Computed values

Q: What does DFT (PBE) give for the HInO2 (100) surface (space group Pmn21) (t_film = 6.7 Å)?
A: The surface energy σ is 1.01 J/m^2.

Q: What does WC give for neutral v(Mg) (site 2 of 2) in Mg4GeSiO8 (space group P3m1) (cell size N_atoms = 28)?
A: The calculated maximum bandgap in the neighbourhood of the Fermi energy is 3.459 eV and the calculated E_gap (HOMO-LUMO) is 0.000 eV.

Q: What does DFT (PBE) give for Pb3Ag (space group Fm-3m) (remark: doubtful: the cell and its end members may not have kept one structure)?
A: The mixing enthalpy (reference states: Pb and Ag, both in space group Im-3m) is 108.3 meV per atom.

Task: estimate the DFT (PBE) result for a (010) film of BaSr (about 13 Å thick ({110} on the underlying cubic axes), with La for the outermost Ba).
Answer: density of states N(E) averaged over approximately EF ± 0.2 eV 1.594 states/eV per atom

Task: estimate the DFT (PBE) result for the NbTiCN (11-20) surface (space group R3m) (t_film = 9.2 Å) (remark: doubtful: it includes the strain energy of another functional's geometry).
Answer: surface energy σ 2.76 J/m^2

Q: What does DFT (PBE) give for the (10-10) surface of TiAlC2 (space group R-3m) (4.4 Å film)?
A: The workfunction is 3.75 eV.

Q: What does DFT (PBEsol) give for the (10-11) surface plane of Al (aluminium) (space group R-3m) (t_film = 17.5 Å)?
A: The density of states N(E) averaged over approximately EF ± 0.2 eV is 0.277 states/eV per atom.

Task: estimate the DFT (PBEsol) result for the Ru2TaTi (110) surface (space group P4/mmm) (t_film = 6.5 Å) (remark: doubtful).
Answer: density of states N(E) averaged over approximately EF ± 0.2 eV 0.761 states/eV per atom

Q: What does PBE+D3(BJ) give for Sb(Hf) (site 1 of 2) in ReHf3S8 (space group P-6m2) (substituted fraction x = 1/9)?
A: The substitution energy E_sub is 4.63 eV.

Task: estimate the r2SCAN meta-GGA result for Zr2GeSi3O12 (space group P2).
Answer: average distance d_avg from Ge to the 4 nearest atoms 1.751 Å and average distance d_avg from Zr to the 4 nearest atoms 1.987 Å

Q: What does PBE+D3(BJ) give for the zinc-blende aluminum monophosphide (110) surface (space group F-43m) (t_film = 3.9 Å)?
A: The surface energy σ is 1.00 J/m^2.

Q: What does DFT-LDA give for Si3C2Ge (space group Imm2)?
A: The density of states N(E) averaged over approximately EF ± 0.4 eV is 0.134 states/eV per atom.

Q: What does HSE06 hybrid DFT give for AgLiCs2Cl4 (space group P4mm)?
A: The calculated energy band gap is 4.03 eV.

Task: estimate the DFT (PBE) result for neutral v(O) (site 2 of 2) in Ti2ZrHfO8 (space group I-4) (24-atom supercell, elemental reference states).
Answer: E_f 5.46 eV

Task: estimate the DFT (PBE) result for Bi5SbNi6 (space group R32) (remark: doubtful: it includes the strain energy of another functional's geometry).
Answer: formation energy from the elements -0.05 eV/atom

Q: What does r²SCAN+SOC give for F(C) in NbTaC (space group C2/m) (+1.5% biaxial strain in the (11-20) plane, 1/8 doping) (remark: doubtful: it includes the strain energy of another functional's geometry)?
A: The substitution energy E_sub is 0.89 eV.